Calculated properties

crystal & space group & system & functional & remark & γ_surf [J/m2] \\
\hline
Cu5 Pd1 Zn6(010) surface & Cmmm, no. 65 & d_slab = 5.7 Å & PBEsol & - & 1.5 \\
Sc2 Se3(010) surface & Fddd, no. 70 & d_slab = 5.4 Å & HSE06 & - & 0.4 \\
Ba2 Ca1 Sr1(112̄0) surface & R3m, no. 160 & d_slab = 8.3 Å & rev-vdW-DF2 & doubtful: it includes the strain energy of another functional's geometry & 0.4 \\
Co1 Ga1 Sc2(110) surface & Fm3̄m, no. 225 & d_slab = 6.8 Å & PBEsol & not the ground state & 1.5 \\
Pd2 Pt3 Zn4(101̄1) surface & P3̄m1, no. 164 & d_slab = 10.1 Å & HSE06 & doubtful: it includes the strain energy of another functional's geometry & 1.5 \\
Mo3 Ta1 Ti1(010) surface & Fmm2, no. 42 & d_slab = 9.1 Å & vdW-DF & doubtful: it includes the strain energy of another functional's geometry & 2.4 \\
LiScAuAl & F-43m & (110) surface, 9.0 Å film & PET-OMat-S (machine-learned potential) & - & 1.2 \\
Cu1 La2 Ni1 Pd1(010) surface & P2₁/m, no. 11 & d_slab = 6.2 Å & HSEsol & doubtful: it includes the strain energy of another functional's geometry & 1.2 \\
Co1 Cr1 P1(001) surface & Pnma, no. 62 & d_slab = 9.9 Å & PET-OMat-S (machine-learned potential) & - & 2.2 \\
Au2 Pd1(112̄0) surface & R3̄m, no. 166 & d_slab = 8.5 Å & AM05 & doubtful: it includes the strain energy of another functional's geometry & 1.6 \\
Hg2 Mg1 Te5 Zn2(100) surface & I4̄m2, no. 119 & d_slab = 6.7 Å & PET-OMat-S (machine-learned potential) & - & 0.2 \\
Cu1 Pt5(010) surface & Cmmm, no. 65 & d_slab = 11.6 Å & EAM (force field) & - & 2.5 \\
Ca3RhCu & Pmmn & (001) surface, 19.4 Å film & PBEsol & - & 0.7 \\
Ag5Al & P-3m1 & (10-10) surface, 10.0 Å film & r2SCAN & - & 1.0 \\
Ga2 S4 Sb1(100) surface & I4/m, no. 87 & d_slab = 3.6 Å & MACE-MPA-0 (machine-learned potential) & - & 0.3 \\
Al4 Ge1 Rh1(110) surface & I4₁/amd, no. 141 & d_slab = 4.2 Å & r2SCAN & - & 1.3 \\
Cd3 Mg2 S3 Te2(112̄0) surface & R3m, no. 160 & d_slab = 4.3 Å & sX-LDA & doubtful: it includes the strain energy of another functional's geometry & 0.4 \\
MnP-type FeAs(001) surface & Pnma, no. 62 & d_slab = 5.9 Å & PBEsol+SOC & not the ground state & 1.8 \\
Ru2CuO6 & P42/mnm & (100) surface, 4.5 Å film & PBEsol & - & 1.2 \\
MoRu & C2 & (100) surface, 14.0 Å film & PBEsol & - & 3.1 \\
As2 Cr1 Mo1(010) surface & Pmc2₁, no. 26 & d_slab = 6.2 Å & PBEsol & - & 2.5 \\
Al1 Ga2 Ni2(112̄0) surface & P3̄m1, no. 164 & d_slab = 8.0 Å & r2SCAN & - & 1.6 \\
Ca1 Cr1 O3(001) surface & Pnma, no. 62 & d_slab = 5.2 Å & HSE06 & not the ground state; doubtful: it includes the strain energy of another functional's geometry & 0.9 \\
Fe1 Ta1(110) surface & Pm3̄m, no. 221 & d_slab = 6.4 Å & HISS & doubtful: it includes the strain energy of another functional's geometry & 2.8 \\
VB & I41/amd & (110) surface, 5.3 Å film & r2SCAN & - & 3.5 \\
Co5 Ni1 Rh1(112̄0) surface & R3m, no. 160 & d_slab = 5.0 Å & PBEsol & - & 2.7 \\
Ag2 Au1 In2 Pd2(110) surface & C2/m, no. 12 & d_slab = 11.3 Å & MACE-MPA-0 (machine-learned potential) & - & 0.9 \\
C1 Cr3 N1(110) surface & Cmcm, no. 63 & d_slab = 7.9 Å & HISS & doubtful: it includes the strain energy of another functional's geometry & 2.6 \\
Ac1 N4 V1 Zn2(100) surface & I4̄2m, no. 121 & d_slab = 8.0 Å & PBEsol & - & 1.4 \\
Ca1 Co2 Sn2(101) surface & I4/mmm, no. 139 & d_slab = 3.9 Å & PBEsol+SOC & doubtful: it includes the strain energy of another functional's geometry & 1.2 \\
Au1 Pt2 Zn7(112̄0) surface & P3m1, no. 156 & d_slab = 4.3 Å & SevenNet-0 (machine-learned potential) & - & 0.7 \\
RbIrTe2 & R-3m & (11-20) surface, 8.2 Å film & PET-OMAD-S (machine-learned potential) & - & 0.6 \\